First-principles data

At the r²SCAN level, Fe5Co4Ge (No. 166) shows a plasma frequency anisotropy ωp,mid/ωp,max along the principal axes of 1, an integrated solar absorptance A_sol of an optically flat surface of 39 %, a T_vis (daylight, 10 nm thick film) of 20 %, a −ε′/ε″ (633 nm) of 0.06, a spectral reflectance at 633 nm of 58 % and a difference in reflectivity between polarization directions at a wavelength of 633 nm of 5 points.
According to r²SCAN, cristobalite-type boron arsenate has a calculated density of 3.63 g cm⁻³ and a cohesive energy per atom of 5.23 eV per atom. In the lab, it shows a density of 3.642 g/cm³ (tetragonal, calculated from X-ray cell).
At the linear response in r²SCAN level, Rh4ZnSi2 (No. 123) shows an electron-phonon coupling strength of 0.18.
At the HSE06 level, Li2BaGeO4 (I-42m) shows a theoretical energy band gap of 5.7 eV.